compound & system & theory & remark & oxygen-17 quadrupolar coupling C_Q [MHz] \\
\hline
low-density non-crystalline InGaZnO4 (mass density 5.24 g/cm³) & O atom (bonded to 3 In and 1 Zn; 3.90 Å from the defect) at an O vacancy (charge +2; the missing O was bonded to 2 In, 1 Ga and 1 Zn; nearest metals Zn at 1.9 Å, Ga at 2.0 Å, In at 2.3 Å, In at 3.1 Å and In at 3.6 Å) & LAK on r²SCAN geometries & such values missed their lab check; a learned potential made the glass; includes a lasting rearrangement of the glass & 2.15 \\